Simulation summary

GGA-PBEsol gives a sheet of YBiO2Cl2 a mean distance to the closest neighbouring atom of 2.501 Å, a height difference Δz between the highest and lowest atoms of 5.260 Å, a lattice parameter a of 5.357 Å, a cell length b of 5.363 Å, an average distance between Bi and its 4 nearest neighbours of 2.268 Å and an average distance between Y and its 4 nearest neighbours of 2.230 Å. GGA-PBEsol gives the (100) surface of Sr2ZrTiO6 (space group I4/m, No. 87) (5.6-Å-thick slab) a mean distance to the closest neighbouring atom of 2.003 Å, a distance between the top and bottom atomic planes of the slab of 4.776 Å and a closest atom–atom distance of 1.764 Å. GGA-PBE gives the (001) surface of orthorhombic PtSi (space group Pnma) (12.0 Å film) a mean distance to the closest neighbouring atom of 2.420 Å, a distance between the top and bottom atomic planes of the slab of 10.98 Å and a closest atom–atom distance of 2.381 Å. GGA-PBE predicts that the (11-20) surface of NbAl (space group P-6m2, No. 187) (5.9-Å-thick slab) has a mean distance to the closest neighbouring atom of 2.750 Å, a distance between the top and bottom atomic planes of the slab of 4.128 Å and a closest atom–atom distance of 2.715 Å. PBE+D3(BJ) gives a 2D sheet of HfSSe (space group P2/m, No. 10) (2L) a mean distance to the closest neighbouring atom of 2.586 Å, a height difference Δz between the highest and lowest atoms of 9.248 Å and an average layer-to-layer distance of 5.987 Å. GGA-PBE gives the (11-20) surface of PdAuSn2 (space group P-3m1) (8.5 Å film) a mean distance to the closest neighbouring atom of 2.748 Å, a distance between the top and bottom atomic planes of the slab of 6.390 Å and a closest atom–atom distance of 2.688 Å. GGA-PBEsol gives the (11-20) surface of wurtzite GaAs (space group P63mc) (12.0 Å film) a mean distance to the closest neighbouring atom of 2.443 Å, a distance between the top and bottom atomic planes of the slab of 10.46 Å and a closest atom–atom distance of 2.416 Å. PBE+D3(BJ) gives a 2D sheet of WMoSe4 (space group Cc, No. 9) (layer count 1) a mean distance to the closest neighbouring atom of 2.534 Å, a height difference Δz between the highest and lowest atoms of 3.364 Å, a lattice parameter a of 5.691 Å and a cell length b of 6.572 Å.